First-principles data

optB88-vdW//rev-vdW-DF2 gives SiH(CH3)3* dissociation to Si(CH3)3* + H* on CH3/Mo(110) with 7.1 CH3 species/nm² (1.12 nm² surface supercell) (remark: the same calculation in rev-vdW-DF2 missed its lab check on clean surfaces' barriers) an ETS − EIS, with the adsorbed reactant as initial state of 0.61 eV.
r²SCAN+rVV10//rev-vdW-DF2 gives the reaction Ru(CH2CHCHCH2)(PhEt)* → Ru(cyclo[C(CHCH3)CHCHCHCHCH])(CH2CHCHCH2)* + H* on Ru(0001) precovered with 7.5 H per nm² (1.59 nm² cell, PhEt: ethylbenzene) (remark: the same calculation in rev-vdW-DF2 missed its lab check on clean surfaces' barriers; a bond is so stretched that an adsorbate may be little more than its pieces) an ETS − EIS, with the adsorbed reactant as initial state of 0.43 eV.